First-principles data

1. Ti2Sn (P63/mmc): r²SCAN (remark: doubtful: the average over energy may be far from the value at the Fermi level itself, and can even change the other way) near-Fermi-level density of states (DOS, window half-width ≈ 0.4 eV) 0.744 states/eV per atom
2. PtNi6 (R-3m), palladium incorporated on the nickel sublattice (site 3 of 3), 4.17% Pd: GGA-PBEsol near-Fermi-level density of states (DOS, window half-width ≈ 0.4 eV) 1.483 states/eV per atom, spin polarization around the Fermi energy -65.74 %
3. RbHg4As3 (P4/mmm), Se substituting for As (1-fold site), 16.7% Se: WC near-Fermi-level density of states (DOS, window half-width ≈ 0.4 eV) 0.354 states/eV per atom
4. fcc Au, neutral carbon interstitial, 27-atom cell: rVV10 (remark: doubtful: the k-mesh, or the interpolation on it, may be too coarse) near-Fermi-level density of states (DOS, window half-width ≈ 0.4 eV) 0.347 states/eV per atom